Simulation summary

NbMnFe (space group Imma), -1% uniaxial strain along [100] by DFT-PBEsol -> calculated band-gap energy 0.0 eV
Pb2MnO3 (space group P-3m1), on the lattice of Ba2MnO3 by DFT-r2SCAN -> calculated band-gap energy 0.6 eV